Computed values

[DFT-r2SCAN] PdAgAuIn (P3m1, no. 156): density of states within about 0.2 eV of the Fermi level = 0.323 states/eV per atom, mean Fermi velocity = 9.355 10⁵ m/s